an In vacancy with added 2 H near the interface of amorphous HfO2 on amorphous In2O3 (0.8 Å into the amorphous In2O3 from interface 1) was studied in HISS (remark: one site in one model; involves a charge at which the stack's own anions bond to each other; the same calculation in HSE06 missed its lab check), where its trap energy E$_T$ − E$_V$ for the +1/-1 transition, with respect to the a-In$_2$O$_3$ valence band equals 1.63 eV.